According to RPBE on rescaled rev-vdW-DF2 geometries, Cu in place of one Si atom 0.4 Å below the Si-terminated TaSi2(10-12) surface (remark: the same calculation in rev-vdW-DF2 missed its lab check on pure metals) has a substitution energy (Cu taken from solid Cu, Si returned to solid Si) of 1.10 eV and a segregation energy (from the like site 4.2 Å deep, negative if this site is favored) of -0.15 eV.
At the r²SCAN level, a Zn atom (bonded to 4 O; 3.38 Å from the defect) at an O vacancy holding one H (charge -1; as H on metal; the missing O was bonded to 2 In and 2 Ga; nearest metals Ga at 2.1 Å, In at 2.4 Å, Ga at 2.4 Å, In at 2.8 Å and In at 3.2 Å) in melt-quenched amorphous InGaZnO4 (quench rate 270 K/ps) (remark: not checked against measurements; a learned potential made the glass; it may ionize in a larger cell; metals trap two of the electrons, and in HSE06 such forms are almost never as stable as charge +1; includes a lasting rearrangement of the glass; without the cell's charged background, about 0.2 eV higher per unit of positive charge; with the core hole its sign may differ) shows an initial-state Zn 1s binding-energy shift (relative to its element's mean in the defect-free film) of -0.67 eV and an initial-state Zn 1s binding-energy shift (relative to the same atom without the defect) of -0.18 eV.
According to HSE06 ΔSCF on r2SCAN+rVV10 geometries, a surface Hf atom (bonded to 6 O, and to F of the adsorbate; 1.6 Å below the adsorbate-free surface's top heavy atom; one of 2 alike) beside intact adsorbed SiF4 on hydroxylated monoclinic HfO2 (-111) facet with 2.3 terminal OH and 2.3 μ-OH groups per nm² (adsorbed at a surface density of 0.76 × 10¹⁴ per cm²) (remark: its lab check passed, but had no case like this; its calibration, in a metal, may not carry over; less sure for a transition metal in a compound) has a core-level Hf 4f7/2 binding energy (from the vacuum level of the adsorbate-free surface, calibrated to one measured line) of 21.66 eV.
According to ωB97M-V//PBE0-D3(BJ), the gas-phase reaction YCl3(NH2Me) → YCl3 + MeNH2 (remark: not checked against measurements) has a bond dissociation enthalpy at 298 K of 154.8 kJ/mol, a Gibbs energy of reaction at 298 K and 1 bar of 111 kJ/mol, a Gibbs energy of reaction at 500 K and 1 bar of 79 kJ/mol and a Gibbs energy of reaction at 700 K and 1 bar of 48 kJ/mol.
According to CCSD(T)//ωB97X-D3(BJ), the gas-phase dissociative ionization e⁻ + AlMe(CF3) → Al(CF3) + CH3⁺ + 2 e⁻ (remark: not checked against measurements) has a thermochemical threshold energy at 0 K of 11.58 eV.
At the transition-state theory on r2SCAN+rVV10 level, the reaction B-O + H2O → B-OH + H-O of one molecule with one B-O bond in BPSG (Si28B6P4O75 model, Si:B:P = 14:3:2) (one representative bond, r = 1.35 Å, attacked atom B (neighbors O ×3), leaving atom O (neighbors B ×1, Si ×1, bond angle 142°)) (remark: not checked against measurements; the glass is a bond-switching model; no tunnelling or back reaction) shows a log10 of the prefactor in s⁻¹ (including the zero-point term, 25 °C) of 13.4, a log10 of the rate constant in s⁻¹ (once the molecule is beside the bond, 400 °C) of 2.7, a log10 of the rate per bond in s⁻¹ (in equilibrium with the gas at 1 bar, 400 °C) of -0.5, a log10 of the prefactor in s⁻¹ (including the zero-point term, 400 °C) of 12.3, a log10 of the rate constant in s⁻¹ (once the molecule is beside the bond, 900 °C) of 6.5 and a log10 of the rate per bond in s⁻¹ (in equilibrium with the gas at 1 bar, 900 °C) of 1.8.
According to HSE06 on r2SCAN geometries, an O atom (neighbours In at 2.13 Å (which has 5 O), In at 2.14 Å (6 O), In at 2.18 Å (4 O), Zn at 2.23 Å (4 O); 2.82 Å from the defect) at an O vacancy (charge +1; the missing O was bonded to 3 In and 1 Zn; nearest metals In at 2.1 Å, In at 2.5 Å, Zn at 2.6 Å, In at 2.9 Å and Zn at 3.4 Å) in amorphous In-Zn oxide (In:Zn = 1:1) (remark: a learned potential made the glass; it may ionize in a larger cell; this form is never the stable one in HSE06) has a net s spin on the atom (in its PAW sphere) of 0.008 electrons and a net p spin on the atom (in its PAW sphere) of 0.054 electrons.
According to PBEsol (partly with r2SCAN force constants) + T-matrix, Y at a substitutional site (Y_C) in C (space group Fd-3m) (electrically neutral, paramagnetic with 1 unpaired e⁻) (remark: not checked against measurements; leaves out scattering by the defect's spin or reorientation; from a small supercell, whose images affect the defect strongly; rough, as an atom is too loosely held to be harmonic; rough, as its distortion may be an artifact of one k-point) has a resonant phonon-scattering frequency of 1.5 THz.
At the r2SCAN-D4//ωB97X-D3(BJ) level, the gas-phase dissociation Fe(CO)4(SMe2) → Fe(CO)3(SMe2) + CO (remark: not checked against measurements; the double hybrid and the other functionals disagree; a ground state's spin is unsure) shows a bond dissociation energy at 0 K of 1.70 eV.
At the r²SCAN level, Si dangling bond (two Si and one O back bonds) near the interface of HfO2 on Si(001) with a SiO2 interlayer (0.5 Å into the Si from interface 4, the lower (001) face of Si against SiO2, total charge +1, reaction: Si-H + H on an anion → bare Si + H2) (remark: one path at one site in one model; the same calculation in HSE06 missed its lab check) shows a reverse barrier of 0.60 eV.
At the r2SCAN on HSE06 geometries level, the N interstitial (N_i) in monoclinic ZrO2 (space group P21/c) (charge -2, spin 1/2, about C1 symmetry, nucleus: Zr with 7 O at 2.10 to 2.44 Å and 1 N at 2.17 Å, 2.17 Å from the atom with the most spin) (remark: this charge is never the stable one; the isotropic part lacks core polarization; in a test radical the isotropic part was over 25% off the all-electron value) shows an axial ⁹¹Zr hyperfine coupling b (A∥ = a + 2b) of -1.58 MHz.
According to GGA-PBEsol, B3-type AlN with cation-site occupancies of 8.33% Mg and 8.33% Si (zero external stress, random alloy modelled by one Al40Mg4Si4N48 SQS) (remark: not checked against measurements) has an energy relative to the wurtzite phase of 21.1 meV per formula unit.
At the PBE0-D3(BJ)//ωB97X-D3(BJ) level, the gas-phase dissociative electron attachment e⁻ + Ta(NEt)F3 → TaF3⁻ + NEt (remark: not checked against measurements) shows a thermochemical threshold energy at 0 K of 5.05 eV.
At the LAK on r2SCAN geometries level, a Zn atom (bonded to 5 O; 3.11 Å from the defect) at an O vacancy (charge +2; the missing O was bonded to 1 Ga and 3 Zn; nearest metals Zn at 2.2 Å, Zn at 2.4 Å, Ga at 2.4 Å, Zn at 2.6 Å and Ga at 3.1 Å) in amorphous In-Ga-Zn-O (In:Ga:Zn = 1:1:4) (remark: such values missed their lab check; a learned potential made the glass) shows a quadrupole coupling C_Q of ⁶⁷Zn of -6.7 MHz.
According to RPBE, C interstitial at the asymmetric Σ27 (1 -4 1)/(-11 -4 5) grain boundary in bcc W (θ = 35.4°) (ML-potential energy ranking 41 of 77 (1 = lowest energy), solute loading 0.78 atoms per nm²) (remark: not checked against measurements) has a segregation energy from its most stable site in bulk W (negative if bound) of -0.93 eV.
At the r2SCAN-D4//ωB97X-D3(BJ) level, the gas-phase dissociative electron attachment e⁻ + Zr(OiPr)3 → Zr(OiPr)2⁻ + OiPr (remark: not checked against measurements) shows a thermochemical threshold energy at 0 K of 4.58 eV.